DFT results

r²SCAN run on monoclinic Sb1 Te5 (space group P2/m), Sn atom occupying a Sb lattice site, 1 in 4 finished: substitutional energy = -0.31 eV
TM run on Zr2ZnAl (space group I4/mmm), Ga substituting for Al, 1 in 8 (remark: doubtful: it includes the strain energy of another functional's geometry) finished: substitutional energy = -0.44 eV
r2SCAN+D3(BJ) run on monoclinic Al2 Ca1 O6 Si1 (space group Cc), Zn atom occupying an Al lattice site (4-fold site), 1 in 8 (remark: doubtful: it includes the strain energy of another functional's geometry) finished: substitutional energy = 6.80 eV
r²SCAN run on trigonal Cu1 Pt2 (space group P3m1), Mn atom occupying a Cu lattice site (next to 3 Cu and 9 Pt), 1 in 12 finished: substitutional energy = -1.19 eV
PET-OMat-S (machine-learned potential) run on rhombohedral Ti1 W1 (space group R3), Sc atom occupying a Ti lattice site (12-fold site), 1 in 16 finished: substitutional energy = 0.95 eV
PET-OMat-S (machine-learned potential) run on tetragonal In1 Ti2 (space group I4/mmm), Zr atom occupying a Ti lattice site, 1 in 18 finished: substitutional energy = 0.15 eV
r2SCAN+rVV10 run on Ti2AlC MAX phase, Ca atom occupying a Ti lattice site, 1 in 16 finished: substitutional energy = 3.43 eV
r²SCAN run on orthorhombic Cu2 Hg1 S2 Se2 Si1 (space group Fmm2), Ge atom occupying a Si lattice site, 1 in 4 finished: substitutional energy = 0.71 eV
HSE run on orthorhombic ordered Ga0.75Al0.25P (space group I212121), Pb atom occupying an Al lattice site, 1 in 4 (remark: doubtful: it includes the strain energy of another functional's geometry) finished: substitutional energy = 3.06 eV
SG4 run on orthorhombic Hg1 Se1 Te3 Zn3 (space group Amm2), In atom occupying a Zn lattice site (next to 1 Se and 3 Te), 1 in 12 (remark: doubtful: it includes the strain energy of another functional's geometry) finished: substitutional energy = 0.81 eV
PET-MAD-S 1.6 (machine-learned potential) run on B19 TiPd, Zr atom occupying a Ti lattice site, 1 in 16 finished: substitutional energy = 0.03 eV
GGA-PBEsol run on orthorhombic Co5 Ni5 Y2 (space group Pmmm), Pt atom occupying a Ni lattice site (next to 4 Co and 4 Ni), 1 in 10 finished: substitutional energy = -0.82 eV
r2SCAN+SOC run on Hf7TiC8 (space group R-3m), Zr substituting for Hf (site 2 of 4), 1 in 21 (remark: doubtful: it includes the strain energy of another functional's geometry) finished: substitutional energy = 0.19 eV
r²SCAN run on La4GeBiTe2 (space group P2/m), Mo substituting for Bi, 1 in 4 finished: substitutional energy = 4.69 eV
rMS-RPBEl run on CaCl2 (space group P42/mnm), In substituting for Ca, 1 in 8 (remark: doubtful: it includes the strain energy of another functional's geometry) finished: substitutional energy = 5.14 eV
HSE run on Mg4IrRhGe2 (space group P-6m2), Si substituting for Ge (next to 3 Ir), 1 in 8 finished: substitutional energy = -0.42 eV
HSE run on YRu2Ga2B (space group P4/mmm), Cu substituting for Ru, 1 in 8 (remark: doubtful: it includes the strain energy of another functional's geometry) finished: substitutional energy = 1.91 eV
MS-PBEl run on hexagonal Cu3 Mg1 Ni2 (space group P6/mmm), Li atom occupying a Mg lattice site, 1 in 6 finished: substitutional energy = 0.94 eV
GGA-PBEsol run on D019 Ti3Sn (space group P63/mmc), vanadium atom occupying a Sn lattice site, 1 in 6 finished: substitutional energy = 1.96 eV
vdW-DF-C09 run on hexagonal Al1 Ti3 (space group P63/mmc), Mg atom occupying an Al lattice site, 1 in 6 (remark: doubtful: it includes the strain energy of another functional's geometry) finished: substitutional energy = 1.86 eV
GGA-PBEsol run on ZnSiO3 ilmenite, Se atom occupying a Zn lattice site, 1 in 8 finished: substitutional energy = 5.31 eV
HSE run on β′-Mg9Si5, Bi atom occupying a Si lattice site (site 3 of 3), 1 in 10 (remark: doubtful: it includes the strain energy of another functional's geometry) finished: substitutional energy = 0.05 eV
r2SCAN+D3(BJ)+SOC run on 211 MAX phase Nb2AlC, Lu atom occupying a Nb lattice site, 1 in 16 (remark: doubtful: it includes the strain energy of another functional's geometry) finished: substitutional energy = 0.30 eV
r2SCAN+D3(BJ) run on rhombohedral LaAlO3, Ga atom occupying an Al lattice site, 1 in 8 finished: substitutional energy = 3.39 eV